Q: What does RPBE give for an isolated Co adatom on one Ni layer pseudomorphic with Cu(100) (remark: the same calculation in r2SCAN+rVV10 missed its lab check on metal adatoms; the added element's arrangement is assumed)?
A: The adsorption energy relative to the free atom (negative = bound) is -3.875 eV.